DFT results

| Compound | Symmetry | Case | Method | Remark | Calculated energy band gap [eV] | experimental value |
|---|---|---|---|---|---|---|
| K29Li3Si32 | R-3 | no spin | r2SCAN+rVV10 | - | 2.06 | - |
| TiW3 | Fm-3m | - | DFT (PBEsol) | - | 0.00 | - |
| Sr4Ca6(O2)(PO4)6 | P3 | - | HSE06 hybrid DFT | - | 4.69 | - |
| tetragonal Ba2Fe2O5 (dibarium ferrite) | P4/mmm | - | HSE06 hybrid DFT | - | 2.47 | - |
| Sn7Ge15IrO44(PO4) | P1 | start: r²SCAN | GW (G0W0@r2SCAN) | - | 2.83 | - |
| monoclinic Sr7EuMg8O16 | Pm | - | r2SCAN meta-GGA | - | 0.28 | - |
| hexagonal BeSi2C3 | P63/mmc | - | HSE06 hybrid DFT | - | 1.62 | - |
| rhombohedral Sm4Cd2PdPtO12 | R3 | - | r2SCAN meta-GGA | 4f levels left out | 1.71 | - |
| Mg2HfTe4 | Cmmm | - | HSE06 hybrid DFT | - | 0.66 | - |
| orthorhombic BaNd2S4 | Pnma | - | HSE06 hybrid DFT | 4f levels left out | 2.46 | - |
| tetragonal ZrSiTe (zirconium silicon telluride) | P4/nmm | - | DFT (PBEsol) | - | 0.00 | - |
| Sr2TeF2 | I4/mmm | - | HSE06 hybrid DFT | - | 3.12 | - |
| monoclinic LiInSi2N4 | Pc | - | HSE06 hybrid DFT | - | 3.99 | - |
| Hf2N2Po | P21/m | - | HSE06 hybrid DFT | - | 1.30 | - |
| ScHf6Pt7Ge7 | Imm2 | - | r2SCAN meta-GGA | - | 0.00 | - |
| trigonal Ca7BeMn8Te8O48 | P3 | - | HSE06 hybrid DFT | - | 3.62 | - |
| tetragonal TlAgZn14S16 | P-4m2 | - | r2SCANh | - | 1.47 | - |
| CuAlTe2 | Pna21 | - | HSE06 hybrid DFT | - | 2.14 | CuAlTe2 (chalcopyrite, I-42d): band gap = 2.06 eV (300 K) |
| cubic Lu2Sc2C3 | I213 | - | r2SCAN+rVV10 | - | 0.66 | - |
| triclinic K24Mo11O45 | P1 | - | HSE06 hybrid DFT | - | 1.66 | - |
| monoclinic Sc2AlN3 | C2/m | - | HSE06 hybrid DFT | - | 2.09 | - |
| GaAl31Sb38 | R3 | - | HSE06 hybrid DFT | - | 1.19 | - |
| CoGe2 | Cmce | - | r2SCAN meta-GGA | - | 0.00 | CoGe2 (phase not stated): band gap = 0 eV (metallic, no gap) |
| hexagonal HgCrMo6Si14N28 | P-6 | - | r2SCAN meta-GGA | - | 1.49 | - |